Crystal  Case  Functional  Remark  Principal ⁶⁹Ga hyperfine value (smallest in size) [MHz]  Principal ⁶⁹Ga hyperfine value (middle in size) [MHz]  Principal ⁶⁹Ga hyperfine value (largest in size) [MHz]
GaN  pair made of Sn substituting for Ga and a vacancy on the Ga sublattice, charge 0, spin 1, about Cs symmetry, nucleus: Ga with 4 N at 1.92 to 1.95 Å, 1.93 Å from the atom with the most spin, mean of 2 alike  HSE  the isotropic part lacks core polarization  -45.7  -50.0  -51.5